ordered Ga<sub>0.375</sub>Al<sub>0.625</sub>N (P1), ordered, space group P1, 50% unlike pairs; r²SCAN; ρ 4.394 g/cm³; ⟨d<sub>NN</sub>⟩ 1.895 Å; lattice constant a 5.065 Å; unit-cell edge length b 5.428 Å; unit cell dimension c 6.270 Å
wurtzite CdSe (P63mc); r2SCAN+D3(BJ); ρ 5.581 g/cm³; ⟨d<sub>NN</sub>⟩ 2.643 Å; lattice constant a 4.319 Å; unit cell dimension c 7.050 Å; closest interatomic contact involving cadmium 2.643 Å; vs observed: density 5.6738 g/cm³ (cadmoselite, X-ray density), a = 4.299, c = 7.01 Å (wurtzite, 298 K)
CrPd<sub>9</sub>Ag<sub>2</sub> (P4/mmm), collinear AFM, moments changing sign from one (110) plane to the next; r²SCAN; ρ 11.21 g/cm³; ⟨d<sub>NN</sub>⟩ 2.736 Å
TiFePb (P63/mmc); GGA-PBEsol (remark: not the ground state); ρ 10.66 g/cm³; ⟨d<sub>NN</sub>⟩ 2.652 Å; lattice constant a 4.498 Å; unit cell dimension c 5.527 Å; average Pb-site bond length (11 nearest neighbors) 2.815 Å